First-principles data

Al3As2P in Pm, monoclinic, Te_P defect (site 1 of 2), 1 in 8 by HSE06 => theoretical widest gap near the Fermi level 1.930 eV, theoretical gap between filled and empty levels 0.000 eV
CaRh2GaGe in I4mm, (100) surface, 10.4 Å film by PBEsol => density of states within about 0.2 eV of the Fermi level 0.563 states/eV per atom
Al3Ti8 in C2/m, monoclinic, In_Al defect (next to 12 Ti), 1 in 9 by r²SCAN+D3(BJ)-ATM => density of states within about 0.4 eV of the Fermi level 0.968 states/eV per atom
Pt2RhRu3 in P3m1, trigonal, (11-20)-oriented surface, 5.4 Å film by HSE03 => theoretical band gap 0.0 eV
CaPS3 in R-3, rhombohedral, isolated sheet, 4 layers by r²SCAN+D4 => ionization potential 7.1 eV
CuNiSn2 in P-3m1, trigonal, In_Sn defect, 1 in 18 by HSE06 => density of states within about 0.4 eV of the Fermi level 0.301 states/eV per atom
Ni2V3 in I4/mmm, tetragonal, (110)-oriented surface, 5.3 Å film by r2SCAN => density of states within about 0.2 eV of the Fermi level 1.213 states/eV per atom
Cu2MoTi5 in I4/mmm, tetragonal by HSE06 (remark: doubtful: it includes the strain energy of another functional's geometry) => energy of formation 0.0 eV per atom
CeGa2LuO6 in R32, rhombohedral by HSE06 => largest spin moment on one atom 0.977 μB
PtS5Se5Sn4 in Cm, monoclinic, isolated sheet, 2 layers by HSE06+D3(BJ) (remark: doubtful) => electron affinity 4.9 eV
A15 Nb3Pt in Pm-3n, cubic, Cr_Pt defect, 1 in 8 by LDA (remark: doubtful: it includes the strain energy of another functional's geometry) => substitution energy 1.6 eV
CuIn4Mg in I4/mcm, tetragonal, Li_Mg defect, 1 in 4 by rev-vdW-DF2 (remark: doubtful) => density of states within about 0.4 eV of the Fermi level 0.322 states/eV per atom